Simulation summary

compound; space group; theory; elastic constant C13 [GPa]; elastic constant C33 [GPa]; elastic constant C44 [GPa]; largest spin moment on one atom [μB]; Poisson's ratio (Hill average); longitudinal speed of sound in a polycrystal [km/s]
MoNaCsCl₆; P312; GGA-PBEsol; 8.87; 14.79; 5.93; 1.427; 0.378; 2.484